{"formula": "HfN", "sg": "Fm3̄m", "case": "Br at a vacancy trap on the N sublattice, Br coordinated by 6 Hf and 12 N", "xc": "r2SCAN meta-GGA", "Br LVM energy (lowest of 3 modes, fixed host) [meV]": 32, "second-lowest of the three local vibrational mode energies of Br (host atoms fixed) [meV]": 32, "highest of the three localised-mode energies of bromine (frozen host) [meV]": 32}